ZrSSe on PtSe$_2$ with the S plane at the interface (S-Zr-Se upward), sliding from AbC AbC to AbC BcA stacking, sites lettered from the bottom, anions in capitals, strained to a common lattice
functional: DFT-LDA
remark: not checked against measurements; the LDA lacks long-range dispersion
interlayer binding energy, AbC AbC stacking: 14.48 meV/Å²

Si(100)(2×1) with two Cl atoms per dimer (one on each Si), etch step (*Ge)(*Si)(*SiCl)SiCl + Cl2(g) → (*Si)(*SiCl)SiCl2 + *GeCl (Cl2 breaking the Si-Ge back bond; Ge in place of one of the site's Si neighbours), 1.18 nm² cell
functional: r²SCAN+rVV10
remark: its k-points omit Γ, so the gap may be too wide
E$_{HOMO}$ (slab, before reaction, vs. vacuum): -6.18 eV
lowest unoccupied level of the slab relative to the vacuum level before reaction: -4.68 eV
slab HOMO energy vs. vacuum after reaction, with any gas-phase product removed: -6.25 eV
bottom of the slab's unoccupied states relative to vacuum at the end of the step, with any evolved gas removed: -4.64 eV

4H-SiC, (Si$_{\mathrm{C}}$ + H$_{\mathrm{i}}$) complex, on the hexagonal site of C, net spin 0 μB at charge +1 and 1 μB at charge 0, in a metastable form at charge +1
functional: HISS
remark: one charge is never the lowest (negative U); such values missed their lab check
relaxation energy in charge state +1, from the equilibrium geometry of charge state 0: 1.05 eV

abstraction reaction IrH(PF$_3$)$_4$ + Cl → Ir(PF$_3$)$_4$ + HCl in the gas phase
functional: ωB97X-D3(BJ)
ΔS$_r$(T = 298 K, P = 1 bar): 27.7 J/(mol K)
vibrational zero-point term in Δ$_r$H: -4.5 kJ/mol

RuAl (Pm$\bar{3}$m, No. 221), Ir$_{\mathrm{Al}}$, rich limits set by the pure elements or spontaneous vacancies, ignoring other compounds
functional: RPBE on r²SCAN geometries
remark: not checked against measurements
Ir impurity formation energy in the Ru-rich limit, referenced to bulk Ir: 0.74 eV
Ir impurity formation energy in the Al-rich limit, referenced to bulk Ir: 2.01 eV

a free-standing (011) film of 12 cation layers cut from polar orthorhombic (Pca21) ZrO2, polar axis c, with 1 × (OH⁻ added on the positive face and H⁺ added on the negative face) per 38 Å² cell
functional: one-shot HSE06 on r²SCAN+rVV10 orbitals and geometries
remark: not checked against measurements; the bare film is only metastable; sensitive to the arrangement of H
ionization energy shift with respect to the bare film (referenced to the bulk band edge, average of both faces): 0.20 eV

H$_3$PO$_4$-assisted SiF$_3$-NHSiF$_3$ + H2O reaction (aqueous Si–N cleavage, silicon nitride cluster model), 3 further explicit waters, etchant at 1 mol/L, associative path
functional: LC-ωPBE-D3(BJ)/SMD//B3LYP-D4
remark: this method missed its lab check
G(INT4, adduct) − G(separated reactants) at 25 °C: -17.2 kJ/mol
ΔG$_{TS5}$ vs. separate reactants (Si-O breaking, H transfer, 25 °C): 23.3 kJ/mol
free-energy difference at 25 °C (fifth intermediate, an adduct, minus separated reactants): 7.7 kJ/mol
G$_{rel}$ of the 6th TS (Si–N bond scission, T = 25 °C, zero at separated reactants): 11.9 kJ/mol
ΔG(separated reactants → product complex) at 25 °C: -25.2 kJ/mol

reaction Cu(C2H4)* → Cu* + C2H4* on Al/Cu-terminated η2-CuAl(001) (axes b < c < a)
functional: rev-vdW-DF2
remark: this method puts whole depositions too far uphill
reaction energy relative to isolated adsorbed species, without coadsorbate interactions: -0.16 eV

amorphous Ga-Zn oxide (Ga:Zn = 1:5), O atom (of a hydroxyl; neighbours Zn at 1.98 Å (which has 4 O), Zn at 1.98 Å (4 O), Zn at 2.15 Å (5 O); H at 0.972 Å; 0.97 Å from the defect) at interstitial H (charge -1; as a hydroxyl; nearest metals Zn at 2.4 Å, Zn at 2.5 Å, Zn at 2.5 Å, Zn at 2.8 Å and Zn at 3.1 Å)
functional: LAK ΔSCF on r²SCAN geometries
remark: a learned potential made the glass; it may ionize in a larger cell; metals trap two of the electrons, and in HSE06 such forms are almost never as stable as charge +1; without the cell's charged background, about 0.2 eV higher per unit of positive charge
XPS chemical shift ΔE$_b$ of the O 1s level relative to its mean in the defect-free film: 1.22 eV

O vacancy near the interface of a HfO$_2$ and SiO$_2$ bilayer on Si(001), HfO$_2$ outermost, 0.1 Å into the amorphous HfO2 from interface 3, the second interface of SiO2 with HfO2, at a site bonded to 2 Hf + 1 Si
functional: TASK
remark: one site in one model; a metastable level in HSE06; a lower structure may be missing; the same calculation in HSE06 missed its lab check
Fermi energy relative to the Si VBM at which charge states +2 and +1 are equally stable: 0.99 eV

Ru2Al3 (I4/mmm), Ca migration by the vacancy mechanism, on Al's site, paired with a vacancy of Al
functional: RPBE on r²SCAN geometries
remark: the same calculation in r2SCAN missed its lab check; an upper bound
activation energy of diffusion at a fixed vacancy concentration: 0.97 eV

MoSi$_2$ (I4/mmm, No. 139), B$_{\mathrm{Si}}$
functional: DFT (PBEsol)
remark: not checked against measurements
formation energy relative to the most stable B site in the extreme Si-rich limit, where a native defect has zero formation energy: 1.21 eV